Calculated properties

Calculations on a (111)-oriented film of elemental ruthenium (≈11 Å thick, Ru → Ir substitution at the outermost Ru sites) with PBE yield a workfunction of 5.3 eV. Calculations on the InYN2(110) surface (space group P4/mmm, No. 123) (4.8 Å thick) with PBEsol yield a workfunction of 3.7 eV. With LDA, we obtain for a 2D form of ScSbSe2Te (space group R3m, No. 160) (3-layer) (remark: doubtful) a workfunction of 3.9 eV. With PBEsol, we obtain for the fcc nickel(001) surface (15.8 Å thick) a workfunction of 5.0 eV. Experimentally, the (001) surface of Ni (Fm-3m) has a work function of 5.22 eV ((001) face). Calculations on the TaTiS2(100) surface (space group Imm2, No. 44) (6.6 Å thick) with PBEsol yield a workfunction of 3.9 eV. Calculations on the (100) surface of PtPdSi2 (space group Pmn21) (5.3 Å film) with PBE yield a workfunction of 4.6 eV. With LDA, we obtain for the ordered Hf0.5Zr0.5(11-20) surface (space group P-6m2, No. 187) (9.7 Å thick) a workfunction of 2.9 eV. Calculations on the Ga5Mo2(100) surface (space group P4/mbm, No. 127) (9.1 Å thick) with LDA yield a workfunction of 4.8 eV. With rev-vdW-DF2, we obtain for a 2D form of GST-124 (space group R3m, No. 160) (2-layer) (remark: doubtful) a workfunction of 4.4 eV. With r²SCAN+rVV10, we obtain for a (001)-oriented film of aluminium nitride (≈10 Å thick, Al → B substitution at the outermost Al sites) a workfunction of 7.2 eV. Calculations on the rock salt lanthanum monoantimonide(001) surface (space group Fm-3m, No. 225) (16.1 Å thick) with PBEsol yield a workfunction of 3.9 eV. Calculations on the cobalt monoaluminide(10-10) surface (space group R-3m, No. 166) (5.4 Å thick) with r2SCAN (remark: doubtful) yield a workfunction of 4.3 eV.